Computed values

Crystal & Case & Method & Remark & Result \\
\hline
the reaction CHNH2* → CHNH* + H* on Al-terminated Ni2Al3(10-11) & - & r2SCAN+rVV10//rev-vdW-DF2 & not checked against measurements & reaction energy with each species adsorbed separately -0.95 eV \\
fluorine-terminated bixbyite-type In2O3(111) with a F surface density of 3.4 nm⁻² & ligand transfer F* + GaCl3 → Cl* + GaFCl2, which hands Cl to a top In atom (originally bonded to 3 O and 3 F), surface area of 1.78 nm² per cell & RPBE//r2SCAN+rVV10 & not checked against measurements & ΔE (separated reactants → separated products) 0.15 eV; reaction energy with products still adsorbed, relative to the separated reactants -0.74 eV; energy to desorb the gaseous product 0.88 eV \\
the reaction NiCl2* → NiCl* + Cl* on Al/Ni-terminated NiAl(110) precovered with 3.2 CH3CH(CH2)CH3 per nm² & 0.94 nm² cell & RPBE//rev-vdW-DF2 & this method puts whole depositions too far uphill; it may split as it lands & reaction energy with each species adsorbed separately -0.41 eV \\
CH3CH2I* → CH2CH2I* + H* on Rh(111) at an hfac precoverage of 1.3 nm⁻² & 1.57 nm² cell, hfac: hexafluoroacetylacetonate & rev-vdW-DF2 & not checked against measurements; an adsorbed state may be short-lived & reaction energy with each species adsorbed separately 0.17 eV \\
decomposition of chemisorbed or physisorbed CH3CH to surface-bound CH3C and H on Si/Ti-terminated Ti5Si3(0001) & - & RPBE//rev-vdW-DF2 & not checked against measurements; the program warned about an electronic state & reaction energy with each species adsorbed separately -1.00 eV \\
bare InN(0001)-2×2 surface with In adatoms & reaction GeH4(g) → GeH3* + H* (dissociative adsorption; GeH3 goes to the In rest atom and H to the In adatom) at an adatom and the nearest rest atom (bare In and bare In), A = 1.30 nm² per surface cell & r2SCAN+rVV10 & not checked against measurements; its electronic state is in doubt; the path was followed in a higher electronic state & reaction energy with the separated reactants as the zero of energy, to the product -1.36 eV \\
the reaction SiH3Cl* → SiH3* + Cl* on Si-terminated IrSi(011) (axes b < a < c) precovered with 8.9 Cl per nm² & 1.57 nm² cell & RPBE//rev-vdW-DF2 & not checked against measurements & reaction energy with each species adsorbed separately 0.64 eV \\
fluorinated wurtzite ZnO(0001) with 5.6 F per nm² in bridging sites & etch step *ZnF + *O + HF(g) + HF(g) → *ZnF-F + *O-H + HF(g), where F is shared with Zn and Zn (HF splitting its H-F bond over ZnF and O, with a second HF as the proton's relay), site containing one O initially bound to Zn atoms 1.95, 2.01, 2.04 and 2.05 Å away, 1.08 nm² slab cell & RPBE//r2SCAN+rVV10 & not checked against measurements; the polar slab has an unscreened field & ΔE_rxn with reactants and products at infinite separation -0.22 eV \\
otherwise adsorbate-free GaN(10-10) surface & reaction CH3* + H* → CH4(g) (recombinative desorption) at two top atoms that face each other across a trough (Ga-CH3 and N-H), A = 1.32 nm² per surface cell & HSE06-D3(BJ)//r2SCAN+rVV10 & not checked against measurements & net reaction energy to the desorbed, separated products 1.18 eV; E_rxn, adsorbed final state, no desorption 0.88 eV; desorption energy of the volatile product 0.30 eV \\
bare amorphous Al2O3 & etch step ClF3(g) → ClF2 (on 1 Al and 1 O) + F (on 1 Al) (ClF3 breaking its Cl-F bond), 1.11 nm² cell & HSE06-D3(BJ)//r2SCAN+rVV10 & not checked against measurements; a lower product lies off this path; one patch of a glass that a learned potential made & product energy minus the sum of the isolated reactant energies -3.62 eV \\
Si(CH3)(CHCH2)* dissociating to SiCH3* + CH2CH* on Al/Cu-terminated θ-CuAl2 (101) & - & rev-vdW-DF2 & not checked against measurements; the surface itself rearranges & reaction energy with each species adsorbed separately -0.07 eV \\
dissociation of SiI3* into SiI2* and I* on the Si-terminated HfSi(210) surface (lattice parameters b < c < a) & - & RPBE//rev-vdW-DF2 & not checked against measurements; an adsorbate has partly split & reaction energy with each species adsorbed separately -0.51 eV \\
Mo(110) surface with a (2×1) O overlayer at 0.5 ML occupying threefold hollow sites & etch step *Mo + *OH + HCl(g) → *Mo-Cl + H2O(g) (HCl turning OH into H2O; once the site has reacted with 1 HCl), surface area of 1.12 nm² per cell & rev-vdW-DF2//r2SCAN+rVV10 & not checked against measurements; other bonds change too & reaction energy from the separated reactants to the separated products, at the best site found -0.47 eV \\
ZrBr4* + AlI2* → AlBrI2* + ZrBr3* on the Al-terminated D023 ZrAl3(110) surface & - & RPBE//rev-vdW-DF2 & this method puts whole depositions too far uphill & reaction energy with each species adsorbed separately 0.41 eV \\
amorphous SiO_x (x = 1.5) in a supercell of composition Si44O66 & reaction Si-Si + H2 → Si-H + H-Si of one molecule with one Si-Si bond, 2-bond average, typical sites & r2SCAN on r2SCAN+rVV10 geometries & the same calculation in r2SCAN+rVV10 missed its lab check on reaction energies; the glass is a bond-switching model & overall reaction energy from the free gas molecule and guest-free glass to the product (negative if downhill) 0.63 eV \\
amorphous WO3 & reaction W-O + H2O → W-OH + H-O of one molecule with one W-O bond, lowest found in a search over such bonds & PBE0-D3(BJ) on r2SCAN+rVV10 geometries & the same calculation in r2SCAN+rVV10 missed its lab check on reaction energies; a learned potential made the glass; its cells are open ones, with large voids; the search is unsure in glasses with a metal & overall reaction energy from the free gas molecule and guest-free glass to the product (negative if downhill) -1.30 eV \\
clean InP(110) & reaction Sb (adatom) + P (top layer) → Sb (top layer) + P (adatom) (an adatom's exchange into the top layer), 1.47 nm² cell & RPBE//r2SCAN+rVV10 & not checked against measurements & energy of reaction 0.58 eV \\
SiH2F* → SiH2* + F* on the Ni/Si-terminated NiSi(010) surface (lattice parameters b < a < c) & - & RPBE//rev-vdW-DF2 & not checked against measurements; a bond is so stretched that an adsorbate may be little more than its pieces & reaction energy with each species adsorbed separately -0.55 eV \\
BH3* → BH2* + H* on Ru(0001) at an hfac precoverage of 1.3 nm⁻² & 1.59 nm² cell, hfac: hexafluoroacetylacetonate & RPBE//rev-vdW-DF2 & not checked against measurements & reaction energy with each species adsorbed separately 0.16 eV \\
amorphous Si3N4 functionalized with NH2 (4.3/nm²) and NH (4.3/nm²) & etch step (*N)2SiF2 + HF(g) → (*N)SiF3 + *NH (HF breaking the Si-N back bond; once the site has reacted with 1 HF), 1.16 nm² slab cell, reaction at the Si with starting bonds of 1.59 and 1.60 Å to F and 1.72 and 1.73 Å to N, of which the 1.72 Å one is cleaved & HSE06-D3(BJ)//r2SCAN+rVV10 & not checked against measurements; its edge-sharing tetrahedra may be unusually reactive; one patch of a glass that a learned potential made; one site of one small amorphous model; the surface is metastable, as it has a lower form & product energy minus the sum of the isolated reactant energies -0.96 eV \\
fluorine-terminated bixbyite-type Y2O3(111) with a F surface density of 9.3 nm⁻² & etch step HBr(g) → Br (on 1 Y) + H (on 1 O) (HBr splitting its H-Br bond, starting over Y and O), surface area of 1.94 nm² per cell & RPBE//r2SCAN+rVV10 & not checked against measurements; the surface has many forms, and lower ones may exist & reaction energy with the separated reactants as the zero of energy -1.00 eV \\
(101) face of α-cristobalite (SiO2) bearing 4.9 single silanols (≡Si–OH) per square nanometre & reaction O-AlMe2* + glycol → O-AlMe(OCH2CH2OH)* + CH4 (co-reactant's ligand exchange; following O-H* + AlMe3 → O-AlMe2* + CH4; the grafted Al is bonded to one O and one OH of the surface), in-plane supercell area of 1.63 nm² & rev-vdW-DF2//r2SCAN+rVV10 & not checked against measurements & reaction energy with reactants and products at infinite separation -1.66 eV; reaction energy from separated reactants to separated products at the most favorable site found -2.32 eV; relative energy of the adsorbed product state before desorption (separated reactants = 0) -1.78 eV; energy of desorption of the volatile reaction product 0.12 eV \\
bare Ge(100), with buckled dimers (p(2×2)) & reaction TiCl3* → TiCl2* + Cl* (further dissociation; following TiCl4 → TiCl3* + Cl*; the grafted Ti is bonded to two Ge of the surface), A = 1.28 nm² per surface cell & rev-vdW-DF2//r2SCAN+rVV10 & not checked against measurements; a state may be no true minimum & energy of reaction 1.31 eV \\
surface reaction CHCHCHC_ads → CCHCHC_ads + H_ads on tetragonal MoSi2(110) terminated by both Mo and Si atoms & - & r2SCAN+rVV10//rev-vdW-DF2 & not checked against measurements & reaction energy with each species adsorbed separately -0.01 eV \\
decomposition of chemisorbed or physisorbed SiH3CH2CHCH2 to surface-bound SiH2CH2CHCH2 and H on Co/Si-terminated CoSi2(110) & - & rev-vdW-DF2 & not checked against measurements & reaction energy with each species adsorbed separately -0.93 eV \\
the reaction HCN* → CH* + N* on Si-terminated NbSi2(10-12) precovered with 3.9 Si per nm² & 1.53 nm² cell & optB88-vdW//rev-vdW-DF2 & not checked against measurements; the surface itself rearranges; an adsorbed state may be short-lived; the search may have missed a lower arrangement of the layer & reaction energy with each species adsorbed separately -1.02 eV \\
amorphous-phase Zn2SiO4 & reaction Si-O + NH3 → Si-NH2 + H-O of one molecule with one Si-O bond, local environment of one typical 1.63 Å bond: 4 O around the attacked Si, 1 Si and 2 Zn around the leaving O, whose remaining bonds make 124° and 129° with that bond & r2SCAN+rVV10 & this method missed its lab check on reaction energies; a learned potential made the glass; other bonds change too; the search is unsure in glasses with a metal; the attacked bond doesn't fully break; counted from a lower form of the glass & overall reaction energy from the free gas molecule and guest-free glass to the product (negative if downhill) 1.38 eV \\
*SiH3CH3 decomposition to *CH3 + *SiH3 over the Si-terminated (10-12) facet of TaSi2 already covered by 7.9 Br adatoms per nm² & in-plane cell area 1.53 nm² & optB88-vdW//rev-vdW-DF2 & not checked against measurements; the surface itself rearranges; an adsorbed state may be short-lived; the layer has a lower arrangement that the search missed; may include a further rebuilding of the surface & reaction energy with each species adsorbed separately 1.78 eV \\
reaction AlH3(N(CH3)3)* → AlH3* + N(CH3)3* on Al/Cu-terminated η2-CuAl(001) (axes b < c < a) & - & rev-vdW-DF2 & this method puts whole depositions too far uphill & reaction energy with each species adsorbed separately 0.14 eV \\
the reaction Ru(Cp)* → Ru* + (Cp)* on Al/Ru-terminated RuAl(110) & - & optB88-vdW//rev-vdW-DF2 & this method puts whole depositions too far uphill & reaction energy with each species adsorbed separately 0.98 eV \\
amorphous LaAlO3 & reaction La-O + HCl → La-Cl + H-O of one molecule with one La-O bond, at one 2.67 Å bond picked as typical, with the attacked La bonded to 7 O, and the leaving O to 1 Al and 3 La at angles of 100°, 102° and 103° to the bond & rev-vdW-DF2 on r2SCAN+rVV10 geometries & the same calculation in r2SCAN+rVV10 missed its lab check on reaction energies; a learned potential made the glass; other bonds change too; the search is unsure in glasses with a metal; the molecule falls apart with no barrier; includes a lasting rearrangement of the glass & overall reaction energy from the free gas molecule and guest-free glass to the product (negative if downhill) 0.61 eV \\
pristine anatase TiO2(001) & etch step *Ti + *OH + HBr(g) → *Ti-Br + H2O(g) (HBr turning OH into H2O; once the site has reacted with 1 HBr), surface area of 1.28 nm² per cell & HSE06-D3(BJ)//r2SCAN+rVV10 & not checked against measurements; the surface is metastable, as it has a lower form & ΔE (separated reactants → separated products) -0.32 eV \\